DFT results

RPBE//rev-vdW-DF2 gives SiH2 adsorbed on Ru(0001) (remark: the same calculation in rev-vdW-DF2 missed its lab check) a formation energy (against SiH4(g) and H2(g)) of -1.60 eV. RPBE//rev-vdW-DF2 predicts that Mo(HCl)NCl3 on β-Mo2N(001) with both Mo and N atoms in the terminating layer (remark: the same calculation in rev-vdW-DF2 missed its lab check; some starts fell apart, so it may be short-lived) has a formation energy (against Mo(s), HCl(g), NH3(g) and H2(g)) of -3.14 eV. r2SCAN meta-GGA predicts that interstitial O2 in a-InGaZnO with In:Ga:Zn = 2:3:1 (void-adjacent site where it sits as triplet O2 in charge state 0, neither O bonded to a metal, EF at the CBM, relative to O2 gas) (remark: a learned potential made the glass; not checked against measurements, and a related check on crystals missed; without dispersion; one site in one model; includes a lasting rearrangement of the glass) has a formation energy (charge -2) of -0.48 eV. rev-vdW-DF2 gives CH2C(O)CHCHCHC on Rh(211) (remark: this method missed its lab check) a formation energy (against CH4(g), H2O(g) and H2(g)) of 5.07 eV.